First-principles data

O-deficient, Cr-doped monoclinic ZrO$_{2}$ (P21/c), 12.5% of cation sites holding Cr and 3.12% of O sites empty for charge neutrality, stress-free, Zr$_{28}$Cr$_{4}$O$_{62}$ SQS supercell, one configuration by HSE06 hybrid DFT (remark: not checked against measurements) -> orientationally averaged ε$_{∞}$ 4.54
tetragonal (P42/nmc) phase of Hf$_{0.5}$Zr$_{0.5}$O$_{2}$ doped with Ba on 3.12% of cation sites, with 1.56% of the O sites vacant for charge compensation, -2% biaxial strain relative to the polar phase's (111) plane, lowest-energy orientation for this phase, one Zr$_{16}$Hf$_{15}$BaO$_{63}$ SQS cell by DFT-LDA (remark: not checked against measurements; the tetragonal cell is distorted, and is tetragonal only on average) -> orientationally averaged ε$_{∞}$ 5.32